rhombohedral MgZnO2 (magnesium zinc oxide) (R3m), (11-20) surface, 4.8 Å thin film
functional: r²SCAN
electron affinity χ: 3.12 eV

rhombohedral InSbSeTe2 (R3m), 2D sheet, layer count 1
functional: PBE+D3(BJ)
remark: doubtful
electron affinity χ: 4.26 eV

hexagonal InGaAlAs3 (indium gallium aluminum arsenide) (P6_3mc), (10-10) surface, 10.6 Å thin film
functional: PBEsol+D3(BJ)
electron affinity χ: 4.05 eV

monoclinic SnGe2 (tin germanide) (C2/m), (100) surface, 12.6-Å-thick slab passivated with hydrogen
functional: PBE+D3(BJ)
electron affinity χ: 4.12 eV

orthorhombic GeSiO4 (Cmmm), (100) surface, 6.1 Å thin film
functional: GGA-PBEsol
electron affinity χ: 4.94 eV

trigonal Pb3C2Ge (P3m1), (11-20) surface, 4.0 Å thin film
functional: LDA
electron affinity χ: 4.42 eV

CsGaSe3 (P21/c), (010) surface, 19.2 Å film
functional: vdW-DF-cx
electron affinity χ: 2.22 eV

orthorhombic Ta2O5 (tantalum oxide) (Cmmm), (110) surface, 7.3 Å thin film
functional: LDA
electron affinity χ: 4.23 eV
expt.: Ta2O5 (phase not stated): electron affinity 3.2 eV